Simulation summary

Crystal & Space group & Case & Method & Result \\
\hline
TaMnC & P-62m & - & PBEsol+DMFT & largest long-lived d-shell local moment in the paramagnetic state 0.284 μB; largest instantaneous d-shell magnetic moment 1.864 μB; quasiparticle mass enhancement 1.244 \\
Ti6Al2O & P-3m1 & - & PBEsol+DMFT & largest long-lived d-shell local moment in the paramagnetic state 0.228 μB; largest instantaneous d-shell magnetic moment 1.650 μB; quasiparticle mass enhancement 1.299 \\
Rh2AgCu3 & P4/mmm & - & PBEsol+DMFT & largest long-lived d-shell local moment in the paramagnetic state 0.277 μB; largest instantaneous d-shell magnetic moment 1.216 μB; quasiparticle mass enhancement 1.307 \\
Sc7Ni2Te2 & Imm2 & - & PBEsol+DMFT & largest long-lived d-shell local moment in the paramagnetic state 0.009 μB; largest instantaneous d-shell magnetic moment 1.032 μB; quasiparticle mass enhancement 1.021 \\
Ru3CrN4 & R-3m & on the lattice of Ti3CrN4 & PBEsol+DMFT & largest long-lived d-shell local moment in the paramagnetic state 1.987 μB; largest instantaneous d-shell magnetic moment 2.577 μB; quasiparticle mass enhancement 2.367 \\
MnNi2Al5 & I4/mmm & - & PBEsol+DMFT & largest long-lived d-shell local moment in the paramagnetic state 2.144 μB; largest instantaneous d-shell magnetic moment 2.649 μB \\
Al4NbGa3 & I4/mmm & - & PBEsol+DMFT & largest long-lived d-shell local moment in the paramagnetic state 0.131 μB; largest instantaneous d-shell magnetic moment 1.713 μB; quasiparticle mass enhancement 1.059 \\
Rb2FeF5 & P4/mmm & - & PBEsol+DMFT & largest long-lived d-shell local moment in the paramagnetic state 4.795 μB; largest instantaneous d-shell magnetic moment 4.814 μB \\